DFT results

tetragonal ordered Sn0.8Ge0.2Te (space group I4); HSE06; lattice parameter a: 9.940 angstrom; lattice parameter c: 6.356 angstrom; mass density: 6.269 g/cm³; mean nearest-neighbour (NN) spacing: 2.965 angstrom
tetragonal ordered In0.5Ga0.25Al0.25N (space group I-4); PBEsol; lattice parameter a: 4.732 angstrom; lattice parameter c: 9.280 angstrom; mass density: 6.111 g/cm³; mean nearest-neighbour (NN) spacing: 1.971 angstrom
Ru2PtNi (space group Pmm2); r2SCAN; lattice parameter a: 2.685 angstrom; lattice parameter b: 3.704 angstrom; lattice parameter c: 5.336 angstrom; mass density: 14.27 g/cm³; mean nearest-neighbour (NN) spacing: 2.575 angstrom
tetragonal silver tungsten sulfide (space group I-42m); r2SCAN+rVV10; lattice parameter a: 5.910 angstrom; lattice parameter c: 9.601 angstrom; mass density: 5.227 g/cm³; mean nearest-neighbour (NN) spacing: 2.318 angstrom; min. S–1NN distance: 2.237 angstrom; maximum distance from S to its first-shell neighbors: 2.520 angstrom
trigonal BaZnOTe (space group P3m1); r2SCAN; lattice parameter a: 4.334 angstrom; lattice parameter c: 6.319 angstrom; mass density: 5.595 g/cm³; mean nearest-neighbour (NN) spacing: 2.265 angstrom
orthorhombic V6Mo3MnCr2 (space group Cmmm); r2SCAN; lattice parameter a: 4.201 angstrom; lattice parameter b: 12.61 angstrom; lattice parameter c: 5.964 angstrom; mass density: 7.907 g/cm³; mean nearest-neighbour (NN) spacing: 2.553 angstrom; min. Mn–1NN distance: 2.531 angstrom
monoclinic InBiS2 (space group C2/m), 8 GPa; PBEsol; lattice parameter a: 16.15 angstrom; lattice parameter b: 3.601 angstrom; lattice parameter c: 6.025 angstrom; mass density: 7.392 g/cm³; mean nearest-neighbour (NN) spacing: 2.564 angstrom; min. S–1NN distance: 2.524 angstrom
rhombohedral ordered Hg0.2Zn0.8Se0.4Te0.6 (space group R3m); r2SCAN; lattice parameter a: 4.258 angstrom; lattice parameter c: 52.52 angstrom; mass density: 6.058 g/cm³; mean nearest-neighbour (NN) spacing: 2.580 angstrom
trigonal ZrSnS2Te2 (space group P3m1); r2SCAN+D3(BJ); lattice parameter a: 3.867 angstrom; lattice parameter c: 12.66 angstrom; mass density: 5.362 g/cm³; mean nearest-neighbour (NN) spacing: 2.699 angstrom
rhombohedral BeCd2ZnS4 (space group R3m); r2SCAN; lattice parameter a: 3.868 angstrom; lattice parameter c: 38.94 angstrom; mass density: 4.219 g/cm³; mean nearest-neighbour (NN) spacing: 2.325 angstrom
BaSbO3 (space group R-3); HSE06; lattice parameter a: 5.996 angstrom; lattice parameter c: 14.62 angstrom; mass density: 6.723 g/cm³; mean nearest-neighbour (NN) spacing: 2.188 angstrom; average distance from Sb to its 6 nearest neighbors: 2.125 angstrom
rhombohedral ordered SnS0.2Se0.6Te0.2 (space group R3m); r2SCAN; lattice parameter a: 4.262 angstrom; lattice parameter c: 53.80 angstrom; mass density: 5.828 g/cm³; mean nearest-neighbour (NN) spacing: 2.896 angstrom; min. Se–1NN distance: 2.880 angstrom; maximum distance from Se to its first-shell neighbors: 3.206 angstrom
tetragonal B5N4P (space group I-4), +0.8% axial strain in the [001] direction; r2SCAN; lattice parameter a: 6.040 angstrom; lattice parameter c: 3.854 angstrom; mass density: 3.332 g/cm³; mean nearest-neighbour (NN) spacing: 1.621 angstrom; min. B–1NN distance: 1.592 angstrom; maximum distance from B to its first-shell neighbors: 1.843 angstrom
tetragonal CsRbCaH4 (space group I4mm); r2SCAN; lattice parameter a: 4.539 angstrom; lattice parameter c: 15.20 angstrom; mass density: 2.785 g/cm³; mean nearest-neighbour (NN) spacing: 2.505 angstrom; min. Cs–1NN distance: 3.034 angstrom; maximum distance from Cs to its first-shell neighbors: 3.249 angstrom
orthorhombic ordered In0.25Ga0.75As0.5Sb0.5 (space group Amm2); r2SCAN; lattice parameter a: 4.261 angstrom; lattice parameter b: 8.486 angstrom; lattice parameter c: 12.06 angstrom; mass density: 5.464 g/cm³; mean nearest-neighbour (NN) spacing: 2.556 angstrom; average distance from Sb to its 4 nearest neighbors: 2.667 angstrom
tetragonal Al3NP2 (space group P-4m2); r2SCAN; lattice parameter a: 3.626 angstrom; lattice parameter c: 15.02 angstrom; mass density: 2.638 g/cm³; mean nearest-neighbour (NN) spacing: 2.164 angstrom; min. N–1NN distance: 2.014 angstrom; maximum distance from N to its first-shell neighbors: 2.019 angstrom